Calculated properties

## VFe2Pb3 (space group Cmmm)
PET-OMat-S (machine-learned potential) results
shear modulus (Hill average): 41.88 GPa
Young's modulus (Hill average): 100.5 GPa
highest zone-centre vibration of the computed cell: 256.7 cm⁻¹
Poisson's ratio (Hill average): 0.200
longitudinal speed of sound in a polycrystal: 3.263 km/s
transverse speed of sound in a polycrystal: 1.998 km/s

## 15R-SiC, substitutional lithium on the silicon site (Li(Si)) (site 3 of 5), sublattice concentration 1/35
SevenNet-0+D3(BJ) (machine-learned potential) results
substitution energy: 4.07 eV